* KNaSeO3 [P-3m1]: r²SCAN shifted to the HSE06 gap onset of direct absorption at 1 per μm 5.86 eV, computed onset above band gap 0.21 eV, onset of direct absorption at 10 per μm 5.98 eV, direct absorption at 589 nm 0.00 per μm, efficiency of an ideal solar cell 0.5 μm thick by direct absorption 0.0 %
* InTa2Te4 [Imm2]: r²SCAN+rVV10 mean Bader charge (In) 0.54 e, mean Bader charge (Ta) 1.24 e, mean Bader charge (Te) -0.76 e